Calculated properties

1. cubic AlRh (Pm-3m), Si in solid solution, chemical potentials bounded by the elemental phases or spontaneous vacancy formation, competing compounds not considered: optB86b-vdW on r2SCAN geometries (remark: the same calculation in r2SCAN missed its lab check; this route is in doubt) equilibrium activation energy of diffusion by Rh vacancies, from its most stable site (Rh-rich) 8.81 eV, equilibrium activation energy of diffusion by Rh vacancies, from its most stable site (Al-rich) 3.61 eV